With r2SCAN, we obtain for Pt2RhV in No. 123 a main component V_zz of the EFG tensor at Pt of -4.62 ×10²¹ V/m² and a η_Q(Pt) of 0.29.
Calculations on ordered Ta0.5Nb0.5Pt in No. 65 with r2SCAN yield a main component V_zz of the EFG tensor at Pt of -16.2 ×10²¹ V/m² and a η_Q(Pt) of 0.01.
With r2SCAN+rVV10, we obtain for HgI6In2Zn2 in No. 2 a main component V_zz of the EFG tensor at Hg of -11.4 ×10²¹ V/m², a η_Q(Hg) of 0.58, an unsigned quadrupole coupling constant (QCC) of Hg of 107 MHz and a highest-frequency Hg NQR line of 56.3 MHz.
With r2SCAN, we obtain for Ca3Ge4Pt2Rh2 in No. 71 a main component V_zz of the EFG tensor at Pt of 33.0 ×10²¹ V/m² and a η_Q(Pt) of 0.08.
With r2SCAN, we obtain for BaAuGa2Ge in I4mm a main component V_zz of the EFG tensor at Au of -5.48 ×10²¹ V/m² and a η_Q(Au) of 0.00.
Calculations on LuO6OsSr2 in No. 14 with r2SCAN yield a main component V_zz of the EFG tensor at Os of 0.95 ×10²¹ V/m², a η_Q(Os) of 0.77, an unsigned quadrupole coupling constant (QCC) of Os of 19.7 MHz and a highest-frequency Os NQR line of 10.8 MHz.
With r2SCAN, we obtain for NbIrZn in Cmcm a main component V_zz of the EFG tensor at Ir of -10.2 ×10²¹ V/m² and a η_Q(Ir) of 0.95.
Calculations on PtRhY2 in No. 38 with r2SCAN yield a main component V_zz of the EFG tensor at Pt of 16.9 ×10²¹ V/m² and a η_Q(Pt) of 0.04.
With r2SCAN, we obtain for AlCo2Hf2Pt2Zn in No. 115 a main component V_zz of the EFG tensor at Pt of -1.49 ×10²¹ V/m² and a η_Q(Pt) of 0.55.
With r2SCAN, we obtain for Al3IrLa in No. 107 a main component V_zz of the EFG tensor at Ir of -0.78 ×10²¹ V/m² and a η_Q(Ir) of 0.00.
With r2SCAN, we obtain for AuBaFSe in No. 67 a main component V_zz of the EFG tensor at Au of -38.8 ×10²¹ V/m² and a η_Q(Au) of 0.66.
Calculations on Au2Dy2Sn in No. 136 with r2SCAN yield a main component V_zz of the EFG tensor at Au of -10.3 ×10²¹ V/m², a η_Q(Au) of 0.03, an unsigned quadrupole coupling constant (QCC) of Au of 136 MHz and a highest-frequency Au NQR line of 68.0 MHz.